TiMoN2 [P-6, No. 174] / HSE06 / DOS within ~0.4 eV of EF: 0.137 states/eV per atom
SbN2Se2 [C2/m, No. 12] / PBEsol+D3(BJ) / DOS within ~0.4 eV of EF: 0.297 states/eV per atom
Nb3MoS5Se3 [P3m1] / r2SCAN / DOS within ~0.4 eV of EF: 0.535 states/eV per atom
FePtNi2N [P4/mmm, No. 123] / HSE06 (remark: not the ground state) / DOS within ~0.4 eV of EF: 0.248 states/eV per atom / spin polarization P close to the Fermi level: -26.87 % / maximum site-projected spin moment: 3.236 Bohr magnetons
Nb4CuAg [P4mm, No. 99] / PBEsol / DOS within ~0.4 eV of EF: 0.809 states/eV per atom / ω_max(Γ) of the simulation cell: 245.9 cm-1 / enthalpy of mixing ΔH_mix from the P4/nmm end members Nb2Cu and Nb2Ag: 6.886 meV/atom
TiNbC [Cm, No. 8] / PBEsol / DOS within ~0.4 eV of EF: 0.698 states/eV per atom
Ti2ZrVGe2 [P-4m2, No. 115] / WC / DOS within ~0.4 eV of EF: 0.820 states/eV per atom
Sc3Co2Zn [P4/mmm] / PBEsol+SOC / DOS within ~0.4 eV of EF: 0.647 states/eV per atom / maximum site-projected spin moment: 0.000 Bohr magnetons
Ba3Ti2S7 [I4/mmm, No. 139], at 1 gigapascals / LDA / DOS within ~0.4 eV of EF: 0.268 states/eV per atom
Nb2MoAl9 [Fmmm, No. 69] / BLYP / DOS within ~0.4 eV of EF: 0.338 states/eV per atom
MoW2Co [Ama2] / HSE12s / DOS within ~0.4 eV of EF: 0.386 states/eV per atom / spin polarization P close to the Fermi level: 1.68 % / maximum site-projected spin moment: 2.608 Bohr magnetons
La5Si2O12 [C2/m] / PBEsol / DOS within ~0.4 eV of EF: 0.576 states/eV per atom / Voigt–Reuss–Hill shear modulus: 55.58 GPa / Young's modulus (Voigt–Reuss–Hill average): 148.1 GPa / ω_max(Γ) of the simulation cell: 678.4 cm-1 / Poisson's ratio from the Hill-averaged bulk and shear moduli: 0.332 / polycrystalline longitudinal sound velocity: 6.143 km/s
Y4Fe4BC3 [I4mm] / HSE06 / DOS within ~0.4 eV of EF: 0.412 states/eV per atom / enthalpy of mixing ΔH_mix from the P4/nmm end members YFeB and YFeC: 42.98 meV/atom
Sc2Ru3Sn [C2/m, No. 12] / r2SCAN / DOS within ~0.4 eV of EF: 0.732 states/eV per atom
NbVF6 [I4/mmm] / PBEsol / DOS within ~0.4 eV of EF: 0.521 states/eV per atom / Voigt–Reuss–Hill shear modulus: 35.29 GPa / Young's modulus (Voigt–Reuss–Hill average): 94.49 GPa / maximum site-projected spin moment: 1.983 Bohr magnetons / Poisson's ratio from the Hill-averaged bulk and shear moduli: 0.339
MgHfPd2 [Cmmm, No. 65] / HSE06 / DOS within ~0.4 eV of EF: 0.440 states/eV per atom
Ta2V3Al [R-3m, No. 166] / BEEF-vdW / DOS within ~0.4 eV of EF: 1.122 states/eV per atom
Au3Ga3S3Te2Se [P31m, No. 157] / LDA / DOS within ~0.4 eV of EF: 0.371 states/eV per atom
Ta2NbSi3C6 [P3m1, No. 156] / r2SCAN / DOS within ~0.4 eV of EF: 0.316 states/eV per atom
Mg4CoPt3Sb4 [P-43m, No. 215] / HISS / DOS within ~0.4 eV of EF: 0.337 states/eV per atom / ω_max(Γ) of the simulation cell: 279.4 cm-1 / enthalpy of mixing ΔH_mix from the F-43m end members MgCoSb and MgPtSb: -14.56 meV/atom
W2CuRuIr2Rh2 [C222] / PBEsol / DOS within ~0.4 eV of EF: 0.650 states/eV per atom / Voigt–Reuss–Hill shear modulus: 167.7 GPa / Young's modulus (Voigt–Reuss–Hill average): 429.4 GPa / ω_max(Γ) of the simulation cell: 236.0 cm-1 / enthalpy of mixing ΔH_mix from the I-4m2 end members WCuIrRh and WRuIrRh: 16.41 meV/atom / Poisson's ratio from the Hill-averaged bulk and shear moduli: 0.281
ZrV3B8 [P6/mmm, No. 191] / TM / DOS within ~0.4 eV of EF: 0.348 states/eV per atom
Sn2PbSi [C2/m, No. 12] / MGGAC / DOS within ~0.4 eV of EF: 0.135 states/eV per atom
Au5InF8 [I-4, No. 82], in the unit cell of Ag5InF8 / vdW-DF2 / DOS within ~0.4 eV of EF: 0.508 states/eV per atom